Computed values

Crystal & Symmetry & Theory & Result \\
\hline
monoclinic Fr2NaAsO4 & P21/m, #11 & r²SCAN shifted to the HSE06 gap & energy at which direct absorption first reaches 1 per micrometre 5.74 eV; theoretical absorption threshold measured from the band-gap energy 0.65 eV; energy at which direct absorption first reaches 10 per micrometre 6.45 eV; direct absorption coefficient at 589 nm 0.00 per μm; limiting efficiency of a 0.5-micrometre-thick solar cell based on the direct absorption spectrum 0.0 % \\
V5Mo4Pd & P4/mmm & r²SCAN & L* (CIELAB colour) 82; a* value 1; b* 4; CIELAB chroma C* 4 \\
monoclinic CsCu2PdCl8 & C2/m, #12 & HSE06 & theoretical Eg (direct) 0.59 eV \\
cubic Hg3Te2Cl2 & I213, #199 & r²SCAN+rVV10 & bulk/shear modulus ratio 2.81; speed of longitudinal sound waves 2.19 km s⁻¹; shear-wave speed cs 1.08 km s⁻¹; average sound velocity 1.21 km s⁻¹; ΘD 117 K; minimum phonon thermal conductivity 0.26 W m-1 K-1 \\
tetragonal RhPdP & P4/nmm, #129 & r²SCAN & E_f -0.69 eV per atom \\
Al2Se2ICl & Cm & r²SCAN+rVV10 & electron m* (∥ b) 0.17 m0; electron m* (∥ c) 0.98 m0 \\
tetragonal Rh4Cu3Sb & I4/mmm, #139 & r²SCAN & ε1 at 633 nm -1.3; imaginary part of the dielectric function at 633 nm 22 \\
orthorhombic CsTl2F3 & Pmc21, #26 & r²SCAN+rVV10 & electron m* (∥ c) 0.25 m0; a-axis electron effective mass 0.66 m0; electron m* (∥ b) 7.4 m0 \\
orthorhombic Ca2GeS4 & Ama2, #40 & r²SCAN & electron effective mass m* 0.62 m0 \\
tetragonal ZnIn2CrF6 & I4/mmm, #139 & r²SCAN+U & Curie temperature (Tc) 1.8 K; magnetic transition temperature (MFA) 2.7 K; paramagnetic Curie temperature θp 2.7 K; spin-wave bandwidth 0.61 meV; stiffness constant D in the magnon dispersion E = Dq² 1.2 meV Å²; exchange stiffness 0.01 pJ/m \\
tetragonal NbCuGe & I4/mmm, #139 & r²SCAN & nearest-neighbour Cu–Ge distance 2.48 Å; nearest-neighbour Nb–Ge distance 2.63 Å \\
orthorhombic Sr2Rh2Al & Immm, #71 & r²SCAN & g(EF) 0.47 per eV per atom \\